Computed values

Within HSE03, Mg2SSe (P3m1) is found to have a theoretical direct band gap of 3.668 eV.

Within r2SCAN+D3(BJ), TeSe2 (R-3m) (+2% biaxial strain in the (0001) plane) (remark: doubtful: the gap is so narrow that the bands may be crossed or inverted) is found to have a theoretical direct band gap of 0.094 eV.

Within HSE06+D3(BJ), HfS2 (P63mc) is found to have a theoretical direct band gap of 2.710 eV.

Within SCAN0, CsTlIn2I4 (P2/m) (+1% strain along [010], no Poisson relaxation) is found to have a theoretical direct band gap of 3.596 eV.